Computed values

r2SCAN+D4 gives telluronevskite (Bi$_{3}$TeSe$_{2}$) a density of 7.90 g/cm³, an energy above competing phases of 2 meV/atom and a states at Fermi level of 0.05 per eV per atom.